We ran hybrid DFT (HSE06) on Mg2Sn2SbPAs2 (P1) (1 + 1 superlattice) and found that its E_form is -0.33 eV atom⁻¹.
When MgFePdPt (Pmmm) (1 + 1 superlattice) is calculated with MS-PBEl, the net spin moment is 0.91 μB/atom.